Calculated properties

When Ge on Y's site next to Si on Y's site in cubic Y2O3 (space group Ia-3) (charge +2, on the Y site with 6 O at 2.25 to 2.33 Å) is calculated with DFT (r2SCAN), the Bader charge on a single Y atom at 5.4 Å from the defect centre is 2.21 e.
We ran LAK + Landauer transport on B impurity at the bcc W Σ5 (310)[001] symmetric tilt GB (interstitial occupancy, solute areal density of 3.15×10¹⁴ cm⁻²) (remark: the same calculation in r2SCAN missed its lab check on pure metals' clean boundaries; the solute changed the boundary's structure; may not be converged) and found that its solute-induced increase in specific grain boundary resistance is 0.42 fΩ m², its RA product is 1.71 fΩ m², its average reflection probability R is 56.7 % and its Landauer conductance per unit area is 0.3316 ×10¹⁵ S/m².
We ran optB86b-vdW on r²SCAN geometries on solute Rh atoms in Ta₂C (space group No. 164) (chemical potentials bounded by the elemental phases or spontaneous vacancy formation, competing compounds not considered) (remark: not checked against measurements) and found that its equilibrium interstitial diffusion activation energy Q in the Ta-rich limit, measured from its lowest-energy site is 6.49 eV and its equilibrium interstitial diffusion activation energy Q in the C-rich limit, measured from its lowest-energy site is 7.49 eV.
When Na substituting for Hf in amorphous Hf₄₁Si₁₁N₄₈ (site average) is calculated with DFT (r2SCAN) (remark: not checked against measurements; a learned potential made the glass; only 2 sites gave a value; sites were chosen for an easy hop of the host's atom), the vacancy-mediated migration barrier into an adjacent Hf vacancy is 0.35 eV and the activation energy of the vacancy hop relative to that of Hf itself (difference in barriers minus vacancy binding) is -0.89 eV.
We ran B3LYP-D4/C-PCM with no outer waters on the aqueous species V(C₂O₄)(H₂O)₄⁺ (octahedral, triplet, ligand bound by 2 carboxyl O; ligand, in any protonation state: oxalate) and found that its O–H bond length for the most positively charged H is 0.972 angstrom, its zero-point vibrational energy is 331.9 kJ/mol and its coordination number of V is 6.
We ran transition-state theory on r²SCAN+rVV10 on the reaction Si-O + NH3 → Si-NH2 + H-O of one molecule with one Si-O bond in densified a-SiO₂ (single 1.65 Å bond picked for low TS energy, attacked Si 4-fold coordinated by O, leaving O 2-fold coordinated by Si, bond angle at that O 123°) (remark: not checked against measurements; the glass is a bond-switching model; no tunnelling or back reaction) and found that its decadic logarithm of the kinetic prefactor in s⁻¹ with the zero-point vibrational term at 900 °C is 13.5.
When a Si atom (bonded to 3 Si at 2.36 to 2.40 Å; 2.1 Å from the defect's centre; 3.4 Å into the Si from the interface) at a Si vacancy (charge 0; 2.1 Å into the Si from the interface) in a stack of SiO2 on Si(001) under 1.5% biaxial tension is calculated with r²SCAN ΔSCF on HSE06 geometries (remark: atoms' shifts narrowly missed their lab check; one small model of the interface; atoms move off their sites; the frozen core made Si's shifts 12% too large in test molecules), the BE(Si 2p) − mean BE(Si 2p inside defect-free Si) is -0.42 eV.
When substitutional carbon on the boron site paired with a boron monovacancy in c-BN (charge 0, spin 1, about Cs symmetry, nucleus: N with 3 B at 1.51 to 1.52 Å, with the most spin) is calculated with r²SCAN on HSE06 geometries (remark: in a test radical the isotropic part was over 25% off the all-electron value), the ¹⁴N Fermi contact hyperfine constant is 29.5 MHz and the dipolar hyperfine coupling T of ¹⁴N (A∥ = A_iso + 2T) is 14.0 MHz.
When a Ga atom (bonded to 1 O at 1.87 Å and 3 N at 1.92 to 2.07 Å; 2.8 Å from the defect's centre; 1.6 Å into the GaN from the interface) at an N vacancy with added 2 H (charge 0; spin moment 1 μB; 0.3 Å into the amorphous SiO2 from the interface) in a stack of SiO₂/GaN(11̄00) is calculated with PBEsol ΔSCF on HSE06 geometries (remark: atoms' shifts narrowly missed their lab check; one small model of the interface; atoms move off their sites; a lower structure may be missing), the initial-state contribution to the Ga 2p core-level shift relative to the mean line position inside defect-free GaN is 0.30 eV and the core-hole relaxation part of the Ga 2p chemical shift with respect to the mean line inside the defect-free GaN is 0.23 eV.
When an Al atom (bonded to 3 Cl, and to O of the surface) of intact adsorbed AlCl3 on monoclinic HfO₂(001) hydroxylated to 7.6 bridged OH groups/nm² (coverage 0.95 × 10¹⁴ cm⁻²) is calculated with PBEsol ΔSCF on r²SCAN+rVV10 geometries (remark: not checked against measurements; at best metastable, as a reacted form is lower), the Al 2p3/2 chemical shift referenced to the aluminum atom bonded to 3 Cl in the free AlCl₃ molecule is -2.71 eV.
When interstitial oxygen close to the interface of a-HfO₂ on 1L WSe₂ (0.1 Å into the monolayer WSe2 from interface 1, bonded to 1 Hf + 1 Se at charge 0, bonded to 3 Hf at charge -2) is calculated with r²SCAN+rVV10 (remark: one site in one model; a metastable level in HSE06; includes a wider rearrangement of the stack; not converged with the cell's size; the same calculation in HSE06 missed its lab check), the ε(0/-1) − E_VBM (monolayer WSe₂) is 0.38 eV.
When Zr(NEtMe)4 adsorbed on hydroxylated bixbyite In2O3(111), with 3.4 bridging OH per nm² (undissociated, 0.56 molecules/nm²) is calculated with HSE06-D3//r²SCAN+rVV10 (remark: not checked against measurements; at best metastable, as a reacted form is lower in r2SCAN+rVV10; a bond of the surface opens), the electronic adsorption energy ΔE_ads, exothermic negative is -1.92 eV.
When H₂O₂* dissociation to OOH* and H* on the Ir(111) surface at a Cp precoverage of 1.9 nm⁻² (surface cell area 1.61 nm²) is calculated with r²SCAN+rVV10//rev-vdW-DF2 (remark: the same calculation in rev-vdW-DF2 missed its lab check on clean surfaces' barriers; the layer has a lower arrangement that the search missed; any barrier to entering the layer is left out), the E_a,app (from the gas-phase reactant) is -0.40 eV.
When a C atom (in C5H16NSi, which has no bond to the surface; bonded to 3 H and N; one of 2 alike) of reacted SiMe3(NMe2) (turned into C5H16NSi (with H from the slab, with no bond to the surface)) on GaAs(100)-(2×2), ending in As dimers with one H each (coverage 0.78 × 10¹⁴ cm⁻²) is calculated with HSE06 ΔSCF on r²SCAN+rVV10 geometries (remark: not checked against measurements; other products may be lower), the C 1s binding energy shift vs. C bound to 3 H and N in gas-phase DMATMS is 0.65 eV.
We ran hybrid DFT (HSE06) on substitutional rhenium on the tin site in rutile SnO₂ (ground-state configuration in each charge state) (remark: not checked against measurements) and found that its relaxation volume in charge state 0 is -2.0 Å3.
We ran DFT (r2SCAN) on antipolar orthorhombic (Pbca) Hf0.5Zr0.5O2 with Y on 12.5% of the cation sites and compensating vacancies on 3.12% of the O sites (clamped to the polar phase's (001) plane at 0% biaxial strain, in its own lowest orientation, one quasi-random Hf14Zr14Y4O62 cell) (remark: not checked against measurements) and found that its total energy relative to the ferroelectric orthorhombic (Pca2_1) film is 0.3 meV per formula unit.